compound  space group  theory  result
ordered Nb0.6Ta0.4N  #8  r2SCAN meta-GGA  average distance from Ta to its 6 nearest neighbors 2.226 Å
Zr4HfTaMo2C8  C2/m  r2SCAN meta-GGA  average distance from Ta to its 6 nearest neighbors 2.240 Å; average distance from Hf to its 6 nearest neighbors 2.272 Å
NbTaScLuO8  #3  r2SCAN meta-GGA  average distance from Ta to its 6 nearest neighbors 2.007 Å; average distance from Nb to its 6 nearest neighbors 2.015 Å
Ta2HfTe6  #12  r²SCAN+D3(BJ)  average distance from Ta to its 6 nearest neighbors 2.813 Å
HfNb2TaO8  #47  r2SCAN meta-GGA  average distance from Ta to its 6 nearest neighbors 2.053 Å
Nb2Ta2C5  #8  r2SCAN meta-GGA  average distance from Ta to its 6 nearest neighbors 2.205 Å; average distance from Nb to its 6 nearest neighbors 2.212 Å
TaNbMo2S7Se  Cm  r²SCAN+D3(BJ)  average distance from Ta to its 6 nearest neighbors 2.466 Å; average distance from Nb to its 6 nearest neighbors 2.453 Å
TaSc8SbS4  #38  r2SCAN meta-GGA  average distance from Ta to its 6 nearest neighbors 2.917 Å
WTa2HfC4  #10  r2SCAN meta-GGA  average distance from Ta to its 6 nearest neighbors 2.239 Å; average distance from Hf to its 6 nearest neighbors 2.266 Å
NbTaGd2O8  #3  DFT (PBEsol)  average distance from Ta to its 6 nearest neighbors 2.019 Å; average distance from Nb to its 6 nearest neighbors 2.022 Å
ordered Ta2Se1.5S1.5  #6  r2SCAN meta-GGA  average distance from Ta to its 6 nearest neighbors 2.597 Å
ordered Ta0.625Nb0.375N  #38  r2SCAN meta-GGA  average distance from Ta to its 6 nearest neighbors 2.207 Å
HfNbTa2O8  #47  r2SCAN meta-GGA  average distance from Ta to its 6 nearest neighbors 2.045 Å
Nb2TaZn3F18  #71  r2SCAN meta-GGA  average distance from Ta to its 6 nearest neighbors 1.952 Å
Mo4CrTaC4  #10  r2SCAN meta-GGA  average distance from Ta to its 6 nearest neighbors 2.189 Å; average distance from Cr to its 6 nearest neighbors 2.144 Å